Simulation summary

Within r2SCAN meta-GGA, the Te_{As}–Be_{Ga} center in gallium(III) arsenide (net charge 0 e) (remark: such values missed their lab check; one k-point can split like atoms by about 0.3 eV) is found to have an As 3d ΔBE (initial state, defective minus perfect crystal, 3-atom average at 2.9 Å from the defect center) of -0.26 eV and an As 3d ΔBE (initial state, defective minus perfect crystal, 2-atom average at 5.2 Å from the defect center) of 0.10 eV.